With PBEsol ΔSCF on r2SCAN+rVV10 geometries, we obtain for a surface N atom (bonded to 2 H, and to O of the adsorbate; 1.1 Å above the adsorbate-free surface's top heavy atom) beside reacted O3 (split into O2 (on Si) and H2NO (with NH2 from the slab, with no bond to the surface)) on (0001) surface of β-Si$_{3}$N$_{4}$ with NH$_{2}$ and NH coverages of 6.0 and 6.0 nm⁻² (at a coverage of 0.67/nm²) (remark: its lab check passed, but had no case like this; other products may be lower; less sure, as electrons probably drifted into a level that the hole pulls down) a N 1s binding energy (referenced to the vacuum level of the adsorbate-free surface, calibrated to one measured line) of 405.09 eV and a N 1s BE shift from the substrate signal of 4.54 eV.